{"formula": "AlMn8Si7N16", "sg": "I-4", "xc": "r2SCAN", "E_f [eV atom⁻¹]": -1.03}
{"formula": "SnGa4Sb2Te", "sg": "I-42m", "xc": "HSE06", "theoretical smallest direct band-gap energy Eg,dir [eV]": 0.79, "theoretical Eg (with SOC) [eV]": 0.57}
{"formula": "Ga2InO3N", "sg": "R3m", "xc": "r2SCAN for the defects, against the other code's G0W0 band edges", "p-type doping limit above the G0W0 VBM [eV]": 3.02, "n-type doping limit below the G0W0 CBM [eV]": -0.98}
{"formula": "Ag2BiIF4", "sg": "Pnma", "xc": "HSE06", "E_f [eV atom⁻¹]": -1.61}